- gaseous Co(acac)⁺, quartet, cation of: (acetylacetonato)cobalt: ωB97X-D3(BJ) net Hirshfeld charge on the Co atom 0.85 e, Hirshfeld charge on the acac ligand 0.15 e, Co Hirshfeld spin population 2.71, Hirshfeld spin population on the acetylacetonato ligand 0.30
- gaseous Co(allyl)⁻, quartet, anion of: (allyl)cobalt: ωB97X-D3(BJ) (remark: a ground state's spin is unsure) net Hirshfeld charge on the Co atom -0.38 e, Hirshfeld partial charge on the allyl moiety -0.62 e, Co Hirshfeld spin population 2.86, Hirshfeld spin population on the allyl ligand 0.14
- gaseous Co(SiH3)(CO)3, name: tricarbonyl(silyl)cobalt: ωB97X-D3(BJ) net Hirshfeld charge on the Co atom -0.11 e, Hirshfeld partial charge on the silyl ligand 0.13 e, least positive net Hirshfeld charge on one coordinated CO -0.03 e, Hirshfeld charge of the most positive CO ligand 0.03 e
- gaseous Co(OAc)2, name: bis(acetato)cobalt: ωB97X-D3(BJ) net Hirshfeld charge on the Co atom 0.50 e, Hirshfeld charge on each acetato ligand -0.25 e, Co Hirshfeld spin population 2.71, Hirshfeld spin population on each acetato ligand 0.14
- gaseous CoH⁺, quartet, cation of: cobalt monohydride: ωB97X-D3(BJ) net Hirshfeld charge on the Co atom 0.99 e, net Hirshfeld charge on the H atom 0.01 e, Co Hirshfeld spin population 2.89, H Hirshfeld spin population 0.11
- gaseous CoHCl2⁻, quartet, anion of: dichlorohydridocobalt: ωB97X-D3(BJ) net Hirshfeld charge on the Co atom 0.13 e, net Hirshfeld charge on the H atom -0.22 e, q_Hirshfeld per Cl atom -0.45 e, Co Hirshfeld spin population 2.72, H Hirshfeld spin population 0.09, unpaired spin population on each chlorine from Hirshfeld analysis 0.10
- gaseous Co(O)H2, name: dihydridooxocobalt: ωB97X-D3(BJ) (remark: a species has a lower, rearranged form; the neutral has a lower form) net Hirshfeld charge on the Co atom 0.33 e, net Hirshfeld charge on the O atom -0.27 e, q_Hirshfeld per H atom -0.03 e, Co Hirshfeld spin population 0.80, O Hirshfeld spin population 0.29, unpaired spin population on each hydrogen from Hirshfeld analysis -0.04
- gaseous CoMe(CO)4, name: tetracarbonyl(methyl)cobalt: ωB97X-D3(BJ) net Hirshfeld charge on the Co atom -0.04 e, net Hirshfeld charge on the Me ligand -0.08 e, least positive net Hirshfeld charge on one coordinated CO 0.02 e, Hirshfeld charge of the most positive CO ligand 0.05 e
- gaseous CoH(chd), name: (1,3-cyclohexadiene)hydridocobalt: ωB97X-D3(BJ) net Hirshfeld charge on the Co atom 0.13 e, Hirshfeld charge of the lone H atom attached to the central Co atom -0.19 e, Hirshfeld charge on the 1,3-cyclohexadiene ligand 0.06 e, Co Hirshfeld spin population 2.11, Hirshfeld atomic spin population of the lone hydrogen atom on the central cobalt 0.01, Hirshfeld spin population on the 1,3-cyclohexadiene ligand -0.11
- gaseous CoCp, name: (cyclopentadienyl)cobalt: ωB97X-D3(BJ) net Hirshfeld charge on the Co atom 0.28 e, Hirshfeld fragment charge of Cp -0.28 e, Co Hirshfeld spin population 1.88, Hirshfeld spin population on the Cp ligand 0.12
- gaseous Co(EtCp)2⁻, triplet, anion of: bis(ethylcyclopentadienyl)cobalt: ωB97X-D3(BJ) net Hirshfeld charge on the Co atom 0.09 e, Hirshfeld charge on each ethylcyclopentadienyl ligand -0.55 e, Co Hirshfeld spin population 1.78, Hirshfeld spin population on each ethylcyclopentadienyl ligand 0.11
- gaseous Co(SiCl3)(CO)4⁺, doublet, cation of: tetracarbonyl(trichlorosilyl)cobalt: ωB97X-D3(BJ) net Hirshfeld charge on the Co atom 0.04 e, Hirshfeld charge on the trichlorosilyl ligand 0.15 e, least positive net Hirshfeld charge on one coordinated CO 0.19 e, Hirshfeld charge of the most positive CO ligand 0.21 e, Co Hirshfeld spin population 1.01, Hirshfeld spin population on the trichlorosilyl ligand -0.07
- gaseous Co(allyl)(CO), name: (allyl)(carbonyl)cobalt: ωB97X-D3(BJ) net Hirshfeld charge on the Co atom 0.20 e, Hirshfeld partial charge on the allyl moiety -0.18 e, sum of Hirshfeld atomic charges over the CO ligand -0.02 e, Co Hirshfeld spin population 1.89, Hirshfeld spin population on the allyl ligand 0.10, Hirshfeld spin population on the carbonyl ligand 0.01
- gaseous CoF2⁻, triplet, anion of: cobalt difluoride: ωB97X-D3(BJ) net Hirshfeld charge on the Co atom -0.13 e, q_Hirshfeld per F atom -0.44 e, Co Hirshfeld spin population 1.91, unpaired spin population on each fluorine from Hirshfeld analysis 0.05
- gaseous Co(NO), name: nitrosylcobalt: ωB97X-D3(BJ) (remark: a ground state's spin is unsure; lacks the spin-orbit correction) net Hirshfeld charge on the Co atom 0.26 e, Hirshfeld charge on the nitrosyl ligand -0.26 e
- gaseous CoCp(CO)⁻, doublet, anion of: carbonyl(cyclopentadienyl)cobalt: ωB97X-D3(BJ) net Hirshfeld charge on the Co atom -0.08 e, Hirshfeld fragment charge of Cp -0.49 e, sum of Hirshfeld atomic charges over the CO ligand -0.42 e, Co Hirshfeld spin population 1.31, Hirshfeld spin population on the Cp ligand 0.03, Hirshfeld spin population on the carbonyl ligand -0.34
- gaseous CoF2(OH)⁺, sextet, cation of: difluoro(hydroxo)cobalt: ωB97X-D3(BJ) (remark: a ground state's spin is unsure) net Hirshfeld charge on the Co atom 0.93 e, q_Hirshfeld per F atom -0.14 e, Hirshfeld (stockholder) charge of coordinated OH 0.34 e, Co Hirshfeld spin population 3.21, unpaired spin population on each fluorine from Hirshfeld analysis 0.37, Hirshfeld spin population on the hydroxo ligand 1.04
- gaseous CoMe(CO)⁺, quartet, cation of: carbonyl(methyl)cobalt: ωB97X-D3(BJ) net Hirshfeld charge on the Co atom 0.66 e, net Hirshfeld charge on the Me ligand 0.06 e, sum of Hirshfeld atomic charges over the CO ligand 0.28 e, Co Hirshfeld spin population 2.62, CH3 spin population (Hirshfeld) 0.34, Hirshfeld spin population on the carbonyl ligand 0.04